DFT results

Compound & Symmetry & Functional & Remark & Result \\
\hline
BiTaC2 & P3m1 & LDA & doubtful: it includes the strain energy of another functional's geometry & ΔH$_{f}$ 0.81 eV/atom \\
CuLaNb$_{2}$O$_{7}$ & No. 119 & PBEsol & - & ΔH$_{f}$ -2.58 eV/atom \\
MoSeTe & No. 160 & PET-OMat-S+D3(BJ) (machine-learned potential) & without LO-TO splitting & highest Γ-point phonon frequency 321 1/cm \\
NiPdSi & No. 216 & PBE & - & incompressibility 161 GPa \\